DFT results

N on O's site in amorphous InGaZnO4 (cooled at 270 K/ps), at an O site originally bonded to Ga at 1.90 Å, Zn at 1.98 Å, Zn at 2.05 Å, In at 2.19 Å by DD-PBE0 (remark: a learned potential made the glass; not checked against measurements, and a related check on crystals missed; one site in one model) -> E_c − ε(+/-) 1.23 eV, ε(+/-) − E_v 2.38 eV
F on O's site in amorphous In-Ga-Zn oxide (In:Ga:Zn = 5:1:3), at an O site originally bonded to Zn at 1.90 Å, Zn at 2.10 Å, In at 2.11 Å, In at 2.15 Å by HSE06 (remark: a learned potential made the glass; not checked against measurements; one site in one model) -> E_c − ε(+/-) -1.39 eV
substitutional N on the O site in amorphous In-Zn-O (In:Zn = 2:1), O site originally coordinated by four In atoms at 2.13, 2.17, 2.18 and 2.24 Å by HISS (remark: a learned potential made the glass; not checked against measurements, and a related check on crystals missed; one site in one model) -> E_c − ε(+/-) 0.55 eV, ε(+/-) − E_v 2.14 eV
substitutional N at the O site in amorphous In2O3, O site originally coordinated by four In atoms at 2.06, 2.08, 2.19 and 2.24 Å by DD-PBE0 (remark: a learned potential made the glass; not checked against measurements, and a related check on crystals missed; one site in one model) -> E_c − ε(+/-) 0.80 eV, ε(+/-) − E_v 1.92 eV
nitrogen substituting for oxygen in amorphous indium gallium zinc oxide (In:Ga:Zn = 4:2:3), O site, d(In–O) = 2.05, 2.10, 2.11 Å in the defect-free cell by HSE06 (relaxed in HSE06) (remark: a learned potential made the glass; not checked against measurements, and a related check on crystals missed; the RPA puts such levels lower in energy; one site in one model) -> E_c − ε(+/-) 0.65 eV
F on O's site in amorphous In-Ga-Zn oxide (In:Ga:Zn = 3:1:2), at an O site originally bonded to In at 2.10 Å, In at 2.18 Å, In at 2.21 Å, In at 2.27 Å by r2SCAN (remark: a learned potential made the glass; not checked against measurements; one site in one model; in a larger cell the conduction band may take its electrons; includes a lasting rearrangement of the glass) -> E_c − ε(+/-) -1.47 eV
H at an interstitial site in amorphous In-Ga-Zn oxide (In:Ga:Zn = 5:1:6 at. ratio), average over sites by HSE06 (remark: a learned potential made the glass; not checked against measurements; the RPA puts such levels lower in energy) -> conduction band minimum minus the (+1/-1) transition level (hydride centers only at charge -1) -1.06 eV
an O vacancy in amorphous In-Zn oxide (In:Zn = 1:3), 153-atom sample no. 6 by HSE06 (remark: a learned potential made the glass; not checked against measurements; the RPA puts such levels lower in energy) -> depth of the thermodynamic transition level ε(+2/0) below the CBM, using the most stable site for each charge -0.56 eV
interstitial O2 molecule in amorphous In-Ga-Zn oxide (In:Ga:Zn = 10:1:1), at a site beside a void where it rests at charge 0 as a triplet O2 molecule, with O bonded to In at 2.54 Å, and O bonded to Zn at 2.39 Å by r2SCAN (remark: a learned potential made the glass; not checked against measurements, and a related check on crystals missed; one site in one model) -> E_c − ε(0/2-) 0.23 eV, E_c − ε(0/-) 0.49 eV, E_c − ε(-/2-) -0.04 eV
an O vacancy in amorphous Ga-Zn oxide (Ga:Zn = 1:1), 162-atom sample no. 1 by HSE06 (remark: a learned potential made the glass; not checked against measurements; the RPA puts such levels lower in energy) -> depth of the thermodynamic transition level ε(+2/0) below the CBM, using the most stable site for each charge 0.05 eV
substitutional N on the O site in amorphous In-Zn-O (In:Zn = 1:1), threefold O site in the pristine host, with Zn at 1.95 Å and In at 2.05 and 2.11 Å by r2SCAN (remark: a learned potential made the glass; not checked against measurements, and a related check on crystals missed; the RPA puts such levels lower in energy; one site in one model) -> E_c − ε(+/-) 0.13 eV
self-trapped holes (peroxide, charge state +2) in amorphous In-Zn-O (In:Zn = 1:2), localized within a few Å of an O site at the valence band maximum, originally coordinated by three Zn at 1.87, 1.90 and 1.92 Å by HSE06 (remark: a learned potential made the glass; not checked against measurements, and a related check on crystals missed; one site in one model) -> E_c − ε(2+/0) 1.23 eV, ε(2+/0) − E_v 0.82 eV